RbGaH4 (F-43m) by GGA-PBEsol -> density 2.59 g/cm³
BeMo₂O₇ (C2) by r²SCAN -> density 4.56 g/cm³, cohesive energy 5.66 eV/atom
CdSb₈As (R3̄m) by r2SCAN+rVV10 -> density 7.01 g/cm³, energy above competing phases 86 meV/atom, cohesive energy 2.62 eV/atom, states at Fermi level 0.51 per eV per atom
K₂NaPtGe₄ (Pmmn) by r2SCAN+rVV10 -> density 4.63 g/cm³, energy above competing phases 54 meV/atom, cohesive energy 3.45 eV/atom, states at Fermi level 0.28 per eV per atom
BCN (P3m1) by r²SCAN -> density 3.50 g/cm³, cohesive energy 6.95 eV/atom [experiment: BCN (hexagonal): density 2.237 g/cm³ (powder, X-ray density, sample 2 of 3, X-ray diffraction)]
WC-type TaC (P-6m2) by r²SCAN -> density 13.86 g/cm³, cohesive energy 8.05 eV/atom, states at Fermi level 0.379 per eV per atom [experiment: TaC (B1, Fm-3m): cohesive energy 1635 kJ/mol; TaC (face-centred cubic, Fm-3m): density 14.3 g/cm³]
Li₃Ga₈ (Immm) by GGA-PBE -> density 4.60 g/cm³, energy above competing phases 78 meV/atom, cohesive energy 2.48 eV/atom, states at Fermi level 0.32 per eV per atom
KMgRhF₆ (R3), treated as non-magnetic by rev-vdW-DF2 -> density 3.17 g/cm³
Li₃Al₂ (R3̄m) by r²SCAN -> density 1.54 g/cm³, energy above competing phases -8 meV/atom, cohesive energy 2.58 eV/atom, states at Fermi level 0.18 per eV per atom
KNbO₂ (P6̄m2) by rev-vdW-DF2 -> density 5.40 g/cm³, energy above competing phases 7 meV/atom
K₂TeS₂ (Imm2) by r²SCAN -> density 3.03 g/cm³, energy above competing phases 31 meV/atom, cohesive energy 2.92 eV/atom
LiMgIn₄ (P4/mmm) by r²SCAN -> density 5.95 g/cm³, energy above competing phases 15 meV/atom, cohesive energy 2.32 eV/atom, states at Fermi level 0.35 per eV per atom
LiSrH₂Cl (P4mm) by r²SCAN -> density 2.49 g/cm³, cohesive energy 3.07 eV/atom
Er2NiSn6 (Cmmm) by r²SCAN -> density 8.59 g/cm³, energy above competing phases -14 meV/atom, states at Fermi level 0.30 per eV per atom
Mn₂F₅ (P1̄) by r2SCAN+U -> density 3.65 g/cm³, energy above competing phases -5 meV/atom [experiment: Mn2F5 (phase not stated): density 3.93 g/cm³ (powder, X-ray density from the cell, X-ray diffraction)]
CsTa(PO₄)₂ (C2/m) by r²SCAN -> density 4.11 g/cm³, energy above competing phases -26 meV/atom, cohesive energy 5.87 eV/atom
metaboric acid (Cc) by r2SCAN+D4 -> density 2.68 g/cm³, energy above competing phases 54 meV/atom [experiment: HBO2 (cubic, P-43n): density 2.487 g/cm³ (single crystal)]
RbScH2O (P4/mmm) by r²SCAN -> density 3.39 g/cm³
zirconium nickel tin half-Heusler by r²SCAN -> density 7.81 g/cm³, energy above competing phases -204 meV/atom, cohesive energy 5.29 eV/atom [experiment: density 7.81 g/cm³ (MgAgAs type, X-ray density, X-ray powder diffraction)]
YCuCl (P-3m1) by optB86b-vdW -> density 4.53 g/cm³, energy above competing phases 50 meV/atom, states at Fermi level 0.55 per eV per atom
cubic GeTe (Fm-3m) by r2SCAN+rVV10 -> density 6.33 g/cm³, energy above competing phases 49 meV/atom, cohesive energy 3.30 eV/atom [experiment: density 6.16 g/cm³ (cubic, 298 K); GeTe (R3m): cohesive energy 589 kJ/mol, or 3.05 eV per atom (heats of formation)]
PoSe₂ (Pnnm) by r2SCAN+rVV10 -> density 6.79 g/cm³, cohesive energy 2.58 eV/atom
Cs₂TlPo₆ (I4/mmm) by r2SCAN+rVV10 -> density 7.15 g/cm³, energy above competing phases 46 meV/atom, cohesive energy 2.54 eV/atom, states at Fermi level 0.32 per eV per atom
chromium trioxide (Ama2) by r2SCAN+rVV10 -> density 3.02 g/cm³, energy above competing phases 42 meV/atom, cohesive energy 4.73 eV/atom [experiment: density 2.74 g/cm³, cohesive energy 1733.6 kJ/mol (298 K)]